{"compound": "gaseous GaH3(thf)", "system": "name: trihydrido(tetrahydrofuran)gallium", "method": "ωB97X-D3(BJ)", "centre-to-ligand Ga–H distance [Å]": 1.577, "gallium–oxygen distance [Å]": 2.111, "smallest hydrogen–gallium–hydrogen angle [degrees]": 118, "largest ∠H–Ga–H [degrees]": 120, "minimum H-Ga-O angle [degrees]": 96, "θ_max(H–Ga–O) [degrees]": 98}
{"compound": "gaseous GaH3(CO)⁻", "system": "doublet, anion of: carbonyltrihydridogallium", "method": "ωB97X-D3(BJ)", "centre-to-ligand Ga–H distance [Å]": 1.607, "gallium–carbon distance [Å]": 2.123, "minimum C-Ga-H angle [degrees]": 104, "θ_max(C–Ga–H) [degrees]": 109, "smallest hydrogen–gallium–hydrogen angle [degrees]": 112, "largest ∠H–Ga–H [degrees]": 113}
{"compound": "gaseous GaH2Ph", "method": "PBE0-D3(BJ)", "distance from the central Ga to the ligand H atom [Å]": 1.556, "distance from the central Ga to the ligand C atom [Å]": 1.939, "IAO charge on the central Ga [e]": 0.57, "QTAIM charge on the central Ga [e]": 1.22}
{"compound": "gaseous GaH2(NEt2)", "system": "name: (diethylamido)dihydridogallium", "method": "ωB97X-D3(BJ)", "centre-to-ligand Ga–H distance [Å]": 1.563, "gallium–nitrogen distance [Å]": 1.817, "hydrogen–gallium–hydrogen angle [degrees]": 126, "hydrogen–gallium–nitrogen angle [degrees]": 117}
{"compound": "gaseous GaH(OiPr)⁺", "system": "singlet, cation of: hydrido(isopropoxo)gallium", "method": "ωB97X-D3(BJ)", "centre-to-ligand Ga–H distance [Å]": 1.513, "gallium–oxygen distance [Å]": 1.704, "hydrogen–gallium–oxygen angle [degrees]": 172}
{"compound": "metathesis reaction GaF3 + AlH(CH3)2 → GaHF2 + Al(CH3)2F in the gas phase", "method": "ωB97X-D3(BJ)", "d(Ga–H) of the new bond in the first product [Å]": 1.54, "Mayer bond order (MBO) of the newly formed Ga–H bond in the first product": 0.97, "Hirshfeld atomic charge of gallium in product 1 [e]": 0.68, "new Al–F bond length in the second product [Å]": 1.67, "second-product Mayer bond order for the newly created Al–F bond": 1.06, "Hirshfeld (stockholder) charge on the second product's Al atom [e]": 0.65}
{"compound": "gaseous [GaH2(OMe)]2", "method": "PBE0-D3(BJ)", "distance from the central Ga to the ligand H atom [Å]": 1.549, "distance from the central Ga to the ligand O atom [Å]": 1.949, "IAO charge on the central Ga [e]": 0.70, "QTAIM charge on the central Ga [e]": 1.46, "distance between the two central atoms [Å]": 2.942}
{"compound": "metathesis reaction GaF3 + AlH3 → GaHF2 + AlH2F in the gas phase", "method": "ωB97X-D3(BJ)", "d(Ga–H) of the new bond in the first product [Å]": 1.54, "Mayer bond order (MBO) of the newly formed Ga–H bond in the first product": 0.97, "Hirshfeld atomic charge of gallium in product 1 [e]": 0.68, "new Al–F bond length in the second product [Å]": 1.66, "second-product Mayer bond order for the newly created Al–F bond": 1.08, "Hirshfeld (stockholder) charge on the second product's Al atom [e]": 0.61}
{"compound": "gaseous GaH2(NMe2)⁺", "system": "doublet, cation of: (dimethylamido)dihydridogallium", "method": "ωB97X-D3(BJ)", "centre-to-ligand Ga–H distance [Å]": 1.535, "gallium–nitrogen distance [Å]": 2.008, "hydrogen–gallium–hydrogen angle [degrees]": 144, "hydrogen–gallium–nitrogen angle [degrees]": 108}
{"compound": "gaseous GaH2(OtBu)⁺", "system": "doublet, cation of: (tert-butoxo)dihydridogallium", "method": "ωB97X-D3(BJ)", "centre-to-ligand Ga–H distance [Å]": 1.535, "gallium–oxygen distance [Å]": 1.953, "hydrogen–gallium–hydrogen angle [degrees]": 147, "minimum H-Ga-O angle [degrees]": 106, "θ_max(H–Ga–O) [degrees]": 107}
{"compound": "gaseous [GaH2(NH2)]2", "method": "PBE0-D3(BJ)", "distance from the central Ga to the ligand H atom [Å]": 1.554, "distance from the central Ga to the ligand N atom [Å]": 2.010, "IAO charge on the central Ga [e]": 0.58, "QTAIM charge on the central Ga [e]": 1.37, "distance between the two central atoms [Å]": 2.931}
{"compound": "gaseous GaHEt", "system": "name: ethylhydridogallium", "method": "ωB97X-D3(BJ)", "centre-to-ligand Ga–H distance [Å]": 1.600, "centre-to-ligand Ga–C distance [Å]": 1.994, "carbon–gallium–hydrogen angle [degrees]": 119}
{"compound": "gaseous GaH2(NMe2)", "system": "name: (dimethylamido)dihydridogallium", "method": "ωB97X-D3(BJ)", "centre-to-ligand Ga–H distance [Å]": 1.560, "gallium–nitrogen distance [Å]": 1.816, "hydrogen–gallium–hydrogen angle [degrees]": 127, "hydrogen–gallium–nitrogen angle [degrees]": 117}
{"compound": "gaseous GaH2Cl⁻", "system": "doublet, anion of: chlorodihydridogallium", "method": "ωB97X-D3(BJ)", "centre-to-ligand Ga–H distance [Å]": 1.614, "gallium–chlorine distance [Å]": 2.313, "chlorine–gallium–hydrogen angle [degrees]": 106, "hydrogen–gallium–hydrogen angle [degrees]": 115}
{"compound": "gaseous [GaH2(SH)]2", "method": "PBE0-D3(BJ)", "distance from the central Ga to the ligand H atom [Å]": 1.544, "distance from the central Ga to the ligand S atom [Å]": 2.399, "IAO charge on the central Ga [e]": 0.37, "QTAIM charge on the central Ga [e]": 1.22, "distance between the two central atoms [Å]": 3.214}
{"compound": "gaseous [GaH2(OiPr)]2", "method": "PBE0-D3(BJ)", "distance from the central Ga to the ligand H atom [Å]": 1.551, "distance from the central Ga to the ligand O atom [Å]": 1.947, "IAO charge on the central Ga [e]": 0.66, "QTAIM charge on the central Ga [e]": 1.46, "distance between the two central atoms [Å]": 2.946}
{"compound": "gaseous GaH2(OSiMe3)⁺", "system": "doublet, cation of: dihydrido(trimethylsiloxo)gallium", "method": "ωB97X-D3(BJ)", "centre-to-ligand Ga–H distance [Å]": 1.544, "gallium–oxygen distance [Å]": 1.841, "hydrogen–gallium–hydrogen angle [degrees]": 139, "minimum H-Ga-O angle [degrees]": 110, "θ_max(H–Ga–O) [degrees]": 111}
{"compound": "metathesis reaction GaF3 + Si2H6 → GaHF2 + SiH3SiH2F in the gas phase", "method": "ωB97X-D3(BJ)", "d(Ga–H) of the new bond in the first product [Å]": 1.54, "Mayer bond order (MBO) of the newly formed Ga–H bond in the first product": 0.97, "Hirshfeld atomic charge of gallium in product 1 [e]": 0.68, "new Si–F bond length in the second product [Å]": 1.61, "second-product Mayer bond order for the newly created Si–F bond": 1.06, "Hirshfeld charge q(Si) at the reaction site of product 2 [e]": 0.33}
{"compound": "gaseous GaH3(OMe2)", "system": "name: (dimethyl ether)trihydridogallium", "method": "ωB97X-D3(BJ)", "centre-to-ligand Ga–H distance [Å]": 1.576, "gallium–oxygen distance [Å]": 2.133, "smallest hydrogen–gallium–hydrogen angle [degrees]": 118, "largest ∠H–Ga–H [degrees]": 120, "minimum H-Ga-O angle [degrees]": 96, "θ_max(H–Ga–O) [degrees]": 98}
{"compound": "gaseous GaH2Et⁺", "system": "doublet, cation of: ethyldihydridogallium", "method": "ωB97X-D3(BJ)", "centre-to-ligand Ga–H distance [Å]": 1.532, "centre-to-ligand Ga–C distance [Å]": 2.289, "minimum C-Ga-H angle [degrees]": 102, "θ_max(C–Ga–H) [degrees]": 104, "hydrogen–gallium–hydrogen angle [degrees]": 154}